Crystal  Method  Remark  Rate per path of descending the step by exchange (250 °C) [s⁻¹]  Rate per path of descending the step by exchange (400 °C) [s⁻¹]
single Rh adatom at an Al-substituted B-type step of Rh(111), with every second edge atom replaced by Al  transition-state theory on PBEsol  the same calculation in r2SCAN+rVV10 missed its lab check on barriers; the adatom is metastable, as it's lower once it enters or rearranges the surface; the added element's arrangement is assumed; the prefactor is assumed, and may be tenfold off; only a scale, as the barrier is under 3 kT  1.1e+11  2.2e+11